Computed values

- Sb3Te2S [P-3m1], neutral B in an interstitial position, calculated in a cell of 48 atoms: r²SCAN+D3(BJ) maximum change in position of a host atom 1.424 angstrom
- CsHgAlF6 [P312], neutral native Hg interstitial, calculated in a cell of 27 atoms: DFT-r2SCAN maximum change in position of a host atom 3.078 angstrom
- In4GaAlAs6 [Pm], neutral native Al interstitial, calculated in a cell of 24 atoms: DFT-r2SCAN maximum change in position of a host atom 2.577 angstrom
- MnAl5 [P21/m], neutral native Al interstitial, calculated in a cell of 36 atoms: DFT-r2SCAN maximum change in position of a host atom 1.192 angstrom
- Hf5AlSn2 [C2/c], neutral vacancy on the Hf sublattice (6-fold site), calculated in a cell of 32 atoms: DFT-r2SCAN maximum change in position of a host atom 0.223 angstrom
- K2Cd3SnP4 [P1], neutral Ar in an interstitial position, calculated in a cell of 30 atoms: DFT-r2SCAN maximum change in position of a host atom 0.645 angstrom
- Sr2Zn3Ga5 [P-4m2], neutral H in an interstitial position, calculated in a cell of 30 atoms: DFT-r2SCAN maximum change in position of a host atom 0.164 angstrom
- Y2ScAu2 [P4/mbm], neutral O in an interstitial position, calculated in a cell of 30 atoms: DFT-r2SCAN maximum change in position of a host atom 0.250 angstrom
- Ba3Sb2P [P-62m], neutral native P interstitial, calculated in a cell of 36 atoms: DFT-r2SCAN maximum change in position of a host atom 0.368 angstrom
- In8P6AsSb [Pm], neutral native As interstitial, calculated in a cell of 32 atoms: DFT-r2SCAN maximum change in position of a host atom 1.936 angstrom
- BaZrSiO5 [C2/c], neutral H in an interstitial position, calculated in a cell of 32 atoms: DFT-HSE06 maximum change in position of a host atom 0.197 angstrom
- CsGaS3 [P21/c], neutral native Ga interstitial, calculated in a cell of 40 atoms: DFT-HSE06 maximum change in position of a host atom 1.054 angstrom
- Hf3ZrSe3Te5 [P3m1], neutral Hf interstitial, 48-atom cell: r²SCAN+D3(BJ) maximum change in position of a host atom 0.197 angstrom
- BaRu2AsP [I4mm], neutral native P interstitial, calculated in a cell of 25 atoms: DFT-r2SCAN maximum change in position of a host atom 1.744 angstrom
- Pd6CuGa [P4/mmm], neutral C interstitial, 32-atom cell: DFT-r2SCAN maximum change in position of a host atom 0.365 angstrom
- La3Ru2 [R-3c], neutral H in an interstitial position, calculated in a cell of 30 atoms: DFT-r2SCAN (remark: doubtful: the cells may differ in a second way, such as a distortion that only some of them made, so their differences needn't come from the stated change) maximum change in position of a host atom 0.371 angstrom
- KAs4O6Br [P6/mmm], neutral Cu in an interstitial position, calculated in a cell of 36 atoms: DFT-r2SCAN maximum change in position of a host atom 0.406 angstrom
- BaMnPF [P4/nmm], neutral H in an interstitial position, calculated in a cell of 32 atoms: DFT-PBEsol maximum change in position of a host atom 0.116 angstrom
- BaH4O3 [Pmc21], neutral native O interstitial, calculated in a cell of 32 atoms: DFT-HSE06 maximum change in position of a host atom 0.705 angstrom
- Al6P4AsSb [Pm], neutral native As interstitial, calculated in a cell of 48 atoms: DFT-r2SCAN maximum change in position of a host atom 1.142 angstrom
- BaAu3Si [I4mm], neutral native Ba interstitial, calculated in a cell of 25 atoms: DFT-r2SCAN maximum change in position of a host atom 1.474 angstrom
- CsCdBr3 [P63/mmc], neutral Cd interstitial, 30-atom cell: DFT-r2SCAN maximum change in position of a host atom 2.325 angstrom
- Y8C3NS4 [R-3m], neutral Y interstitial, 32-atom cell: DFT-r2SCAN maximum change in position of a host atom 0.403 angstrom
- Ga4P3As [Cc], neutral H in an interstitial position, calculated in a cell of 32 atoms: DFT-r2SCAN maximum change in position of a host atom 0.518 angstrom